Relaxed structures from a DFT study of W on Si's site at the C core of the Frank partial of vacancy type in SiC (P63mc)

They can include metastable forms and reference structures, such as a clean host or a free molecule. Learned potentials proposed many of the starting structures, and made any amorphous part.

The defect in the dipole's cell (C360Si359W, charge -2), relaxed in r2SCAN:
720
Lattice="15.9459 -19.0004 0.0069 16.0182 19.0004 0.1043 0 0 12.3107" pbc="T T T"
Si 21.265 -10.877 0.048
C 15.936 -9.071 0.032
Si 19.473 -8.429 0.046
C 14.194 -6.485 0.04
C 21.252 -8.993 0.052
Si 24.798 -8.031 0.066
C 19.479 -6.544 0.058
Si 15.981 -5.926 0.053
Si 21.236 -5.858 0.063
C 16.03 -4.058 0.074
C 21.251 -3.998 0.073
C 10.706 -3.698 0.053
Si 17.797 -3.433 0.076
Si 12.555 -3.334 0.072
C 17.874 -1.564 0.094
C 12.735 -1.514 0.12
Si 11.046 -0.858 0.139
Si 16.14 -0.933 0.105
Si 21.352 -0.898 0.088
C 16.119 0.931 0.12
C 21.239 0.919 0.111
Si 19.527 1.543 0.107
Si 14.393 1.551 0.14
C 9.014 2.907 0.089
C 14.292 3.412 0.116
C 19.489 3.418 0.098
Si 10.758 3.767 0.11
Si 21.259 3.965 0.093
Si 16.035 4.055 0.106
C 10.699 5.619 0.092
Si 7.122 5.761 0.061
C 21.28 5.839 0.088
C 16.011 5.93 0.094
Si 12.466 6.384 0.093
Si 17.776 6.564 0.089
C 7.128 7.663 0.062
C 12.47 8.26 0.083
Si 10.663 8.692 0.077
Si 15.993 9.076 0.081
C 10.663 10.569 0.067
C 11.149 0.933 0.162
Si 9.363 1.095 0.216
C 4.508 -0.413 1.391
C 16.791 -16.755 1.507
C 18.623 -14.201 1.543
C 13.24 -14.034 1.529
Si 15.033 -13.488 1.537
C 9.734 -11.098 1.533
Si 13.287 -10.82 1.548
C 7.944 -8.39 1.516
Si 11.512 -8.144 1.545
C 6.159 -5.682 1.496
Si 7.963 -5.22 1.49
C 7.977 -3.293 1.459
C 2.616 -2.923 1.478
Si 4.444 -2.324 1.453
Si 0.789 0.318 1.47
W 6.735 0.295 1.455
Si 2.67 2.872 1.504
Si 20.406 -13.511 1.565
C 15.046 -11.567 1.554
C 20.403 -11.583 1.581
Si 18.608 -10.992 1.57
C 18.598 -9.094 1.58
C 13.266 -8.925 1.558
C 23.924 -8.742 1.604
Si 16.829 -8.453 1.575
Si 22.118 -8.299 1.595
C 16.843 -6.565 1.59
C 22.116 -6.435 1.601
C 11.516 -6.259 1.556
Si 18.61 -5.932 1.598
Si 13.337 -5.828 1.581
Si 23.864 -5.7 1.605
C 18.645 -4.063 1.613
C 13.395 -3.979 1.612
C 23.841 -3.887 1.608
Si 15.184 -3.415 1.617
Si 20.399 -3.397 1.614
Si 9.802 -2.974 1.58
Si 25.486 -2.951 1.608
C 29.109 -2.934 1.605
C 15.281 -1.552 1.647
C 20.487 -1.544 1.627
Si 24.219 -1.065 1.606
Si 18.734 -0.932 1.634
C 30.9 -0.307 1.596
C 25.293 0.466 1.59
Si 27.188 0.526 1.602
C 18.674 0.928 1.647
C 6.39 2.387 1.567
C 27.377 2.524 1.616
Si 29.188 3.025 1.618
C 22.099 3.349 1.632
Si 8.08 3.366 1.627
C 16.892 3.439 1.645
Si 23.886 3.781 1.617
Si 18.647 4.047 1.637
C 8.044 5.251 1.611
C 23.938 5.641 1.622
C 13.372 5.843 1.636
C 18.642 5.927 1.629
Si 25.757 5.996 1.629
Si 9.788 6.115 1.628
Si 15.129 6.536 1.632
Si 20.423 6.492 1.626
C 9.801 7.992 1.618
Si 7.984 8.383 1.604
C 15.123 8.422 1.622
C 20.418 8.381 1.62
Si 23.995 8.714 1.625
Si 13.331 8.946 1.621
Si 18.657 9.066 1.618
C 13.317 10.844 1.611
C 18.637 10.965 1.609
Si 11.509 11.309 1.607
Si 22.201 11.405 1.613
Si 16.854 11.626 1.61
C 11.492 13.22 1.602
C 16.833 13.546 1.602
Si 13.212 14.094 1.602
Si 18.627 14.16 1.598
Si 14.967 16.755 1.593
C 9.979 -1.124 1.669
Si 13.559 -0.913 1.669
C 8.898 0.056 1.694
C 13.568 0.929 1.694
Si 11.832 1.508 1.731
Si 22.195 1.479 1.654
Si 16.952 1.561 1.656
C 11.676 3.325 1.667
Si 13.412 3.991 1.655
C 14.049 -16.692 3.049
Si 15.874 -16.101 3.05
C 8.827 -5.951 3.039
Si 5.281 -4.987 3.032
C 5.288 -3.07 3.012
Si 7.11 -2.601 3.012
C 6.815 -0.711 3.008
C 1.709 -0.332 2.999
Si 3.56 0.281 2.958
C 3.594 2.234 3.034
C 15.919 -14.172 3.072
Si 17.714 -13.556 3.083
Si 12.385 -13.298 3.07
C 17.72 -11.635 3.103
C 12.389 -11.379 3.084
Si 15.943 -10.967 3.097
Si 21.264 -10.877 3.127
Si 10.638 -10.572 3.074
C 15.935 -9.071 3.109
C 21.252 -8.993 3.13
C 10.6 -8.676 3.079
Si 14.177 -8.363 3.101
Si 19.473 -8.429 3.124
Si 24.798 -8.031 3.145
Si 8.845 -7.854 3.054
C 14.194 -6.485 3.117
C 19.48 -6.545 3.135
C 24.799 -6.165 3.144
Si 15.981 -5.926 3.13
Si 21.236 -5.858 3.141
Si 10.653 -5.561 3.089
Si 26.517 -5.25 3.147
C 10.693 -3.687 3.119
Si 12.541 -3.329 3.149
Si 22.991 -3.303 3.147
C 26.489 -3.327 3.147
Si 28.156 -2.323 3.144
C 23.152 -1.419 3.148
C 28.08 -0.271 3.14
Si 29.959 0.351 3.139
Si 24.455 1.261 3.123
Si 5.395 2.949 3.086
C 5.379 4.897 3.107
Si 7.119 5.761 3.146
C 7.128 7.663 3.142
C 10.663 10.568 3.146
Si 14.172 11.554 3.149
C 14.142 13.492 3.143
C 19.504 13.478 3.14
Si 15.921 14.183 3.14
C 15.896 16.111 3.133
Si 17.716 16.74 3.117
C 16.029 -4.058 3.152
C 21.252 -3.999 3.15
Si 17.796 -3.433 3.154
C 17.87 -1.564 3.172
C 12.675 -1.503 3.204
Si 10.96 -0.865 3.24
Si 16.135 -0.932 3.184
Si 21.353 -0.898 3.166
C 16.112 0.932 3.199
C 21.24 0.919 3.188
Si 19.529 1.543 3.184
Si 14.384 1.551 3.222
C 8.979 2.871 3.185
C 24.713 3.1 3.152
Si 26.544 3.318 3.157
C 14.29 3.412 3.196
C 19.49 3.419 3.176
Si 10.73 3.746 3.2
Si 21.26 3.965 3.171
Si 16.034 4.055 3.184
C 26.61 5.251 3.167
C 10.688 5.607 3.173
C 21.28 5.839 3.166
C 16.01 5.929 3.172
Si 23.08 6.315 3.161
Si 12.46 6.378 3.173
Si 17.775 6.564 3.168
C 23.078 8.197 3.162
C 12.468 8.256 3.162
C 17.767 8.458 3.16
Si 10.662 8.69 3.157
Si 21.322 8.942 3.159
Si 15.992 9.074 3.16
C 21.299 10.836 3.152
C 15.971 10.976 3.151
Si 19.528 11.566 3.15
C 10.995 0.922 3.283
Si 9.143 0.998 3.327
C 7.981 -3.352 4.539
Si 4.414 -2.332 4.544
C 4.377 -0.372 4.533
Si 6.159 0.234 4.474
C 16.784 -16.755 4.585
C 18.619 -14.199 4.621
C 13.24 -14.034 4.607
Si 15.033 -13.488 4.614
Si 20.4 -13.502 4.648
C 15.046 -11.567 4.632
C 9.734 -11.099 4.611
Si 18.606 -10.99 4.648
Si 13.287 -10.821 4.625
C 13.265 -8.926 4.635
C 7.943 -8.393 4.593
Si 11.511 -8.144 4.621
C 11.515 -6.258 4.629
C 6.153 -5.694 4.574
Si 7.96 -5.251 4.571
C 2.6 -2.92 4.561
Si 0.777 0.318 4.553
C 6.309 2.286 4.606
Si 2.66 2.874 4.581
C 20.4 -11.578 4.662
C 18.597 -9.093 4.658
C 23.924 -8.743 4.682
Si 16.829 -8.453 4.652
Si 22.118 -8.299 4.673
C 16.843 -6.565 4.667
C 22.117 -6.435 4.679
Si 18.61 -5.932 4.675
Si 13.336 -5.828 4.655
Si 23.865 -5.7 4.683
C 18.645 -4.063 4.689
C 13.392 -3.978 4.683
C 23.842 -3.887 4.686
Si 15.18 -3.414 4.691
Si 20.399 -3.397 4.691
Si 9.802 -3.016 4.669
Si 25.486 -2.952 4.686
C 29.107 -2.935 4.684
C 15.267 -1.55 4.719
C 20.488 -1.544 4.703
Si 24.219 -1.066 4.684
Si 13.54 -0.913 4.742
Si 18.735 -0.931 4.709
C 30.894 -0.309 4.675
C 25.294 0.466 4.668
Si 27.188 0.526 4.68
C 18.675 0.929 4.723
Si 22.197 1.479 4.731
Si 16.952 1.562 4.731
C 27.378 2.523 4.693
Si 29.188 3.024 4.696
Si 8.027 3.302 4.704
C 11.672 3.322 4.744
C 22.1 3.349 4.71
C 16.893 3.44 4.722
Si 23.887 3.781 4.695
Si 13.407 3.989 4.731
Si 18.647 4.048 4.715
C 8.024 5.218 4.692
C 23.938 5.641 4.699
C 13.37 5.841 4.713
C 18.642 5.927 4.707
Si 25.758 5.996 4.707
Si 9.776 6.101 4.707
Si 15.127 6.535 4.709
Si 20.423 6.492 4.704
C 9.797 7.984 4.696
Si 7.983 8.382 4.683
C 15.122 8.421 4.701
C 20.418 8.381 4.699
Si 23.994 8.712 4.702
Si 13.329 8.944 4.699
Si 18.656 9.065 4.699
C 13.316 10.842 4.69
C 18.636 10.963 4.693
Si 11.508 11.308 4.685
Si 22.196 11.398 4.692
Si 16.853 11.625 4.689
C 11.492 13.22 4.68
C 16.829 13.545 4.682
Si 13.211 14.093 4.681
Si 18.622 14.157 4.677
Si 14.964 16.753 4.672
C 9.921 -1.181 4.815
C 13.539 0.929 4.761
Si 11.794 1.505 4.808
C 8.717 -0.078 5.028
C 7.25 -0.553 5.737
Si 7.161 -2.517 6.022
C 14.047 -16.692 6.129
Si 15.872 -16.101 6.131
Si 12.385 -13.298 6.148
Si 8.846 -7.861 6.133
C 8.831 -5.962 6.117
Si 5.303 -4.962 6.107
C 5.33 -3.015 6.082
C 1.683 -0.331 6.097
Si 3.501 0.3 6.073
C 3.569 2.237 6.123
Si 5.382 2.921 6.147
C 15.917 -14.172 6.151
Si 17.712 -13.556 6.162
C 17.719 -11.635 6.182
C 12.389 -11.38 6.161
Si 15.943 -10.968 6.175
Si 21.264 -10.878 6.206
Si 10.638 -10.573 6.152
C 15.935 -9.071 6.186
C 21.252 -8.993 6.208
C 10.602 -8.677 6.156
Si 14.177 -8.363 6.178
Si 19.473 -8.43 6.201
Si 24.798 -8.032 6.222
C 14.194 -6.485 6.192
C 19.48 -6.545 6.213
C 24.799 -6.165 6.222
Si 15.981 -5.926 6.206
Si 21.236 -5.858 6.219
Si 10.657 -5.574 6.17
Si 26.517 -5.25 6.226
C 16.029 -4.057 6.226
C 21.252 -3.999 6.228
C 10.703 -3.708 6.202
Si 17.796 -3.433 6.229
Si 12.545 -3.335 6.226
Si 22.991 -3.304 6.225
C 26.489 -3.328 6.225
Si 28.155 -2.323 6.223
C 17.869 -1.563 6.245
C 23.152 -1.419 6.225
Si 21.354 -0.898 6.242
C 28.079 -0.271 6.22
Si 29.957 0.351 6.22
Si 24.455 1.261 6.2
C 24.714 3.1 6.23
Si 26.545 3.318 6.235
Si 21.26 3.965 6.248
C 5.377 4.88 6.177
C 26.61 5.251 6.245
C 10.686 5.606 6.25
Si 7.115 5.751 6.221
C 21.28 5.839 6.243
C 16.01 5.929 6.249
Si 23.08 6.314 6.239
Si 12.458 6.377 6.25
Si 17.775 6.564 6.246
C 7.127 7.657 6.219
C 23.078 8.197 6.24
C 12.467 8.255 6.24
C 17.767 8.458 6.239
Si 10.66 8.688 6.234
Si 21.322 8.941 6.238
Si 15.992 9.074 6.238
C 10.662 10.567 6.224
C 21.3 10.835 6.233
C 15.971 10.977 6.23
Si 14.171 11.554 6.228
Si 19.535 11.575 6.228
C 14.141 13.492 6.221
C 19.52 13.496 6.217
Si 15.92 14.184 6.22
C 15.892 16.11 6.214
Si 17.707 16.743 6.205
C 12.682 -1.509 6.284
Si 10.969 -0.874 6.327
Si 16.133 -0.932 6.255
C 16.108 0.932 6.268
C 21.242 0.919 6.265
Si 19.531 1.543 6.26
Si 14.378 1.551 6.288
C 8.976 2.863 6.259
C 14.29 3.411 6.269
C 19.491 3.419 6.252
Si 10.728 3.747 6.273
Si 16.034 4.055 6.259
C 11.017 0.915 6.374
Si 9.196 1.015 6.477
Si 6.346 0.238 7.423
C 6.162 -5.682 7.649
Si 7.968 -5.233 7.636
C 7.996 -3.325 7.586
C 2.622 -2.906 7.635
Si 4.448 -2.309 7.612
C 4.482 -0.357 7.551
Si 0.771 0.32 7.642
C 16.781 -16.754 7.669
C 18.618 -14.198 7.701
C 13.24 -14.034 7.685
Si 15.033 -13.488 7.693
Si 20.403 -13.512 7.723
C 15.046 -11.567 7.71
C 20.401 -11.584 7.738
C 9.734 -11.099 7.689
Si 18.607 -10.993 7.726
Si 13.288 -10.821 7.703
C 18.597 -9.094 7.736
C 13.267 -8.927 7.713
Si 16.829 -8.454 7.73
C 7.944 -8.394 7.671
Si 11.514 -8.148 7.699
C 16.842 -6.566 7.744
C 11.52 -6.265 7.708
Si 13.339 -5.831 7.733
Si 9.818 -3.015 7.747
C 25.293 0.466 7.746
C 6.344 2.29 7.664
Si 2.656 2.879 7.667
C 23.924 -8.743 7.759
Si 22.118 -8.299 7.751
C 22.116 -6.435 7.757
Si 18.61 -5.932 7.752
Si 23.864 -5.7 7.761
C 18.645 -4.063 7.766
C 13.398 -3.982 7.76
C 23.841 -3.887 7.764
Si 15.185 -3.415 7.768
Si 20.399 -3.397 7.768
Si 25.486 -2.951 7.764
C 29.107 -2.934 7.763
C 15.279 -1.552 7.793
C 20.488 -1.544 7.779
Si 24.218 -1.066 7.761
Si 13.556 -0.913 7.815
Si 18.736 -0.932 7.784
C 30.891 -0.307 7.76
Si 27.187 0.526 7.759
C 13.562 0.929 7.836
C 18.677 0.928 7.796
Si 22.195 1.479 7.81
Si 16.956 1.561 7.801
C 27.377 2.523 7.772
Si 29.188 3.024 7.776
Si 8.035 3.309 7.779
C 11.678 3.324 7.814
C 22.099 3.349 7.788
C 16.895 3.439 7.796
Si 23.887 3.781 7.773
Si 13.412 3.992 7.805
Si 18.649 4.048 7.791
C 8.029 5.22 7.768
C 23.938 5.641 7.777
C 13.371 5.843 7.79
C 18.643 5.927 7.785
Si 25.758 5.996 7.785
Si 9.777 6.103 7.783
Si 15.129 6.536 7.786
Si 20.423 6.492 7.782
C 9.797 7.985 7.773
Si 7.982 8.382 7.758
C 15.122 8.422 7.778
C 20.418 8.381 7.778
Si 23.994 8.712 7.781
Si 13.329 8.945 7.776
Si 18.658 9.068 7.776
C 13.317 10.843 7.767
C 18.64 10.969 7.769
Si 11.508 11.308 7.762
Si 22.201 11.404 7.769
Si 16.856 11.629 7.767
C 11.492 13.22 7.758
C 16.837 13.552 7.759
Si 13.212 14.094 7.759
Si 18.633 14.168 7.754
Si 14.963 16.755 7.753
C 9.956 -1.183 7.902
Si 11.824 1.508 7.882
C 8.768 -0.08 8.149
C 7.301 -0.568 8.768
Si 7.185 -2.513 9.081
Si 3.572 0.302 9.128
C 14.047 -16.691 9.208
Si 15.873 -16.1 9.212
C 15.918 -14.171 9.231
Si 17.713 -13.556 9.242
Si 12.385 -13.298 9.226
C 12.389 -11.38 9.239
Si 10.638 -10.572 9.23
C 10.602 -8.677 9.234
Si 8.847 -7.855 9.209
C 8.834 -5.954 9.189
Si 10.662 -5.574 9.247
Si 5.312 -4.953 9.183
C 5.349 -3.007 9.153
C 1.724 -0.326 9.162
C 3.592 2.237 9.195
Si 5.405 2.909 9.215
C 17.72 -11.635 9.26
Si 15.943 -10.968 9.253
Si 21.264 -10.879 9.282
C 15.936 -9.072 9.264
C 21.251 -8.993 9.285
Si 14.178 -8.364 9.257
Si 19.473 -8.43 9.279
Si 24.798 -8.031 9.3
C 14.195 -6.486 9.271
C 19.479 -6.545 9.29
C 24.798 -6.165 9.3
Si 15.982 -5.927 9.284
Si 21.236 -5.858 9.296
Si 26.516 -5.25 9.303
C 16.03 -4.059 9.304
C 21.251 -3.998 9.305
C 10.715 -3.711 9.278
Si 17.798 -3.434 9.307
Si 12.556 -3.336 9.303
Si 22.991 -3.303 9.303
C 26.488 -3.327 9.303
Si 28.155 -2.322 9.302
C 17.876 -1.565 9.322
C 23.151 -1.419 9.303
Si 16.144 -0.933 9.33
Si 21.352 -0.898 9.32
C 28.078 -0.27 9.299
Si 29.956 0.352 9.3
C 16.127 0.931 9.341
C 21.239 0.919 9.343
Si 24.454 1.261 9.278
Si 19.528 1.543 9.338
C 8.993 2.864 9.335
C 24.713 3.1 9.308
Si 26.544 3.318 9.313
C 14.297 3.413 9.343
C 19.49 3.418 9.331
Si 10.74 3.752 9.346
Si 21.259 3.965 9.326
Si 16.039 4.057 9.335
C 5.386 4.874 9.252
C 26.61 5.252 9.323
C 10.69 5.61 9.325
Si 7.117 5.755 9.295
C 21.28 5.839 9.321
C 16.013 5.931 9.326
Si 23.08 6.315 9.317
Si 12.461 6.38 9.326
Si 17.777 6.565 9.322
C 7.127 7.66 9.295
C 23.078 8.198 9.319
C 12.468 8.257 9.317
C 17.768 8.46 9.315
Si 10.661 8.689 9.311
Si 21.323 8.944 9.315
Si 15.994 9.077 9.315
C 10.662 10.568 9.301
C 21.303 10.84 9.309
C 15.973 10.98 9.307
Si 14.173 11.556 9.304
Si 19.538 11.58 9.305
C 14.145 13.495 9.298
C 19.528 13.503 9.294
Si 15.925 14.188 9.297
C 15.903 16.116 9.29
Si 17.725 16.749 9.28
C 12.712 -1.512 9.358
Si 11.011 -0.867 9.396
C 11.06 0.924 9.445
Si 14.405 1.553 9.357
Si 9.242 1.018 9.564
Si 6.379 0.228 10.512
C 4.518 -0.362 10.625
C 16.792 -16.753 10.745
C 7.946 -8.388 10.749
C 6.167 -5.679 10.726
Si 7.973 -5.229 10.712
C 8.012 -3.325 10.659
C 2.632 -2.904 10.712
Si 4.464 -2.31 10.687
Si 0.794 0.321 10.713
C 6.368 2.291 10.748
Si 2.673 2.872 10.745
C 18.624 -14.202 10.778
C 13.24 -14.034 10.763
Si 15.033 -13.487 10.771
Si 20.408 -13.516 10.798
C 15.046 -11.567 10.788
C 20.403 -11.586 10.814
C 9.734 -11.098 10.767
Si 18.608 -10.993 10.803
Si 13.287 -10.821 10.781
C 18.598 -9.094 10.814
C 13.266 -8.926 10.791
C 23.924 -8.742 10.836
Si 16.829 -8.454 10.808
Si 22.118 -8.298 10.828
Si 11.513 -8.146 10.779
C 16.842 -6.566 10.822
C 22.116 -6.435 10.835
C 11.518 -6.262 10.79
Si 18.61 -5.932 10.83
Si 13.339 -5.831 10.812
Si 23.864 -5.7 10.838
C 18.645 -4.063 10.845
C 13.399 -3.983 10.841
C 23.841 -3.887 10.841
Si 15.188 -3.416 10.847
Si 20.398 -3.397 10.846
Si 9.834 -3.01 10.816
Si 25.485 -2.951 10.842
C 29.11 -2.933 10.839
Si 24.218 -1.065 10.839
C 30.903 -0.306 10.832
C 25.292 0.467 10.824
Si 27.187 0.527 10.836
C 27.377 2.524 10.85
Si 8.05 3.328 10.847
C 8.031 5.232 10.841
Si 7.983 8.383 10.835
C 13.317 10.844 10.844
C 18.641 10.971 10.845
Si 11.509 11.309 10.839
Si 22.203 11.408 10.846
Si 16.858 11.631 10.844
C 11.493 13.221 10.835
C 16.841 13.553 10.836
Si 13.213 14.095 10.836
Si 18.638 14.171 10.832
Si 14.969 16.757 10.829
C 15.296 -1.555 10.871
C 20.488 -1.544 10.859
Si 13.579 -0.913 10.888
Si 18.735 -0.932 10.864
C 13.605 0.929 10.902
C 18.675 0.928 10.878
Si 11.887 1.523 10.931
Si 22.194 1.479 10.888
Si 16.953 1.56 10.885
Si 29.188 3.025 10.853
C 11.694 3.335 10.886
C 22.099 3.349 10.865
C 16.892 3.439 10.876
Si 23.886 3.781 10.85
Si 13.423 3.999 10.881
Si 18.647 4.047 10.87
C 23.938 5.641 10.855
C 13.378 5.848 10.867
C 18.642 5.927 10.862
Si 25.757 5.997 10.863
Si 9.782 6.108 10.859
Si 15.132 6.539 10.863
Si 20.423 6.493 10.859
C 9.798 7.988 10.851
C 15.124 8.424 10.855
C 20.418 8.382 10.854
Si 23.995 8.715 10.859
Si 13.331 8.947 10.853
Si 18.658 9.069 10.853
C 10.009 -1.181 10.952
C 8.834 -0.089 11.181
C 7.403 -0.58 11.825
C 5.352 -3.011 12.228
Si 7.189 -2.516 12.154
C 1.731 -0.327 12.235
Si 3.608 0.281 12.212
C 14.05 -16.691 12.284
Si 15.876 -16.1 12.286
C 15.919 -14.171 12.306
Si 17.715 -13.556 12.318
Si 12.384 -13.297 12.304
C 17.72 -11.635 12.337
C 12.388 -11.379 12.317
Si 15.944 -10.967 12.33
Si 10.637 -10.571 12.308
C 10.6 -8.674 12.313
Si 14.177 -8.363 12.335
Si 8.845 -7.85 12.289
C 8.829 -5.943 12.273
Si 10.658 -5.565 12.328
Si 5.313 -4.952 12.259
C 3.609 2.229 12.277
Si 5.418 2.908 12.294
C 5.391 4.877 12.331
C 24.799 -6.165 12.377
Si 26.517 -5.25 12.38
Si 22.991 -3.303 12.38
C 26.489 -3.327 12.38
Si 28.156 -2.322 12.378
C 23.151 -1.419 12.382
C 28.081 -0.27 12.374
Si 29.961 0.352 12.373
Si 24.454 1.261 12.357
C 24.713 3.1 12.386
Si 26.544 3.318 12.39
C 26.61 5.252 12.401
Si 23.08 6.315 12.395
C 23.078 8.198 12.396
C 17.768 8.458 12.392
Si 21.323 8.944 12.392
C 21.303 10.84 12.385
C 15.972 10.978 12.383
Si 14.173 11.556 12.382
Si 19.538 11.578 12.383
C 14.144 13.494 12.375
C 19.527 13.5 12.372
Si 15.924 14.187 12.373
C 15.903 16.115 12.365
Si 17.727 16.748 12.356
